Q: What does r²SCAN on r²SCAN+rVV10 geometries give for a freestanding (100)-oriented film of rocksalt MgO (Fm-3m, 8 cation layers thick) (2×2 supercell, 1 × (O adsorbed as peroxide) per 35 Å² cell on each surface) (remark: not checked against measurements)?
A: The surface formation energy (mean of both faces, relative to the crystal and free O2 at 0 K) is 1.47 J/m², the energy relative to the bulk rock salt (Fm-3m) phase and free O2 at 0 K is 201.0 meV per cation, the adsorption energy per O atom as peroxide, relative to the bare film and O2 (negative if favorable) is 0.816 eV and the absolute vacuum-level difference between the two surfaces is 0.00 eV.

Task: estimate the r2SCAN result for Hf0.5Zr0.5O2 in the polar orthorhombic Pca2_1 phase ((101) layer biaxially strained by -1%, one Hf16Zr16O64 quasirandom cell, no configurational averaging) (remark: not checked against measurements).
Answer: average low-frequency dielectric constant at constant strain 22.9, out-of-plane static dielectric constant at fixed strain 22.8, mean electronic dielectric constant 4.88, εa at fixed strain (static, long axis) 20.2, ε22^S (static) 24.3 and εc at fixed strain (static, polar axis) 24.2

Task: estimate the r2SCAN result for an In atom (bonded to 6 O; 3.94 Å from the defect) at interstitial H (charge -1; as a hydroxyl; nearest metals Zn at 2.3 Å, Ga at 2.4 Å, Zn at 2.7 Å, In at 2.8 Å and Ga at 2.8 Å) in amorphous indium gallium zinc oxide with an atomic ratio of In:Ga:Zn = 3:1:2 (remark: such values missed their lab check, which had only other elements; a learned potential made the glass; it may ionize in a larger cell; metals trap two of the electrons, and in HSE06 such forms are almost never as stable as charge +1; includes a lasting rearrangement of the glass).
Answer: ¹¹⁵In quadrupolar coupling constant C_Q -190 MHz and asymmetry parameter of the nuclear quadrupole interaction 0.85

Task: estimate the r²SCAN+rVV10 result for a free-standing (011) slab of polar orthorhombic (Pca21) HfO2 with 8 cation layers (polar axis c, in-plane lattice relaxed, with areas as cut, with 1 × (OH⁻ added on the positive face and H⁺ added on the negative face) per 37 Å² cell) (remark: not checked against measurements).
Answer: surface formation energy (mean of both faces, relative to the crystal and free H2O at 0 K) 1.43 J/m², energy with respect to the bulk monoclinic (P21/c) phase and isolated H2O at 0 K 458.5 meV per cation and ΔE_bulk of the parent phase relative to the m-phase (P21/c) 44.8 meV per cation

Q: What does r2SCAN give for O at the Σ9 (221)[1-10] symmetric tilt grain boundary in fcc Cu (one solute atom per 0.77 nm²) (remark: not checked against measurements)?
A: The segregation energy to the free surface from an interstitial site in bulk copper, solute left where cleavage leaves it (negative if bound) is -1.83 eV.

Q: What does r²SCAN on r²SCAN+rVV10 geometries give for an O atom (bonded to H and C) of intact adsorbed acetic acid on clean GaAs(110) surface (θ = 0.74 nm⁻²) (remark: less sure, as electrons probably drifted into a level that the hole pulls down)?
A: The Bader charge of O with the core hole (hole charge included) is -0.73 e and the increase in the adsorbate's Bader electron population with the core hole (an overestimate of the charge transfer) is 0.34.

Q: What does ωB97M-V/SMD//B3LYP-D4 give for H3PO4-assisted hydrolysis of the Si–O bond in the silicon oxynitride cluster model Si(NH2)3-OSiH3 in aqueous solution (associative pathway, 3 additional explicit waters, etchant concentration 1 mol/L) (remark: this method missed its lab check)?
A: The electronic energy change from the isolated reactants to intermediate 3 (adduct) is -141.7 kJ/mol, the electronic energy of the fourth transition state (hydrogen transfer) relative to the isolated reactants is -120.7 kJ/mol, the electronic energy of INT4 (adduct) relative to the separated reactants is -127.9 kJ/mol, the electronic energy of the fifth transition state relative to the separated reactants (Si-O forms and H transfer) is -105.5 kJ/mol, the electronic energy of the fifth intermediate (adduct) relative to the separated reactants is -186.6 kJ/mol and the electronic energy of the sixth transition state relative to the separated reactants (Si-O breaks and H transfer) is -106.2 kJ/mol.

Q: What does r²SCAN-D4/SMD//B3LYP-D4 with no outer waters give for the conversion of [Cu(C2H3N3)(OH)] to [Cu(C2H2N3)2]⁻ in water by uptake of one C2H2N3⁻ anion and loss of H2O (ligand, in any protonation state: 1,2,4-triazole) (remark: the same calculation in ωB97M-V/SMD missed its lab check; the method's mean absolute error on like measurements is 8.8 log units)?
A: The binding constant expressed as log10 K at 25 °C is 11.0.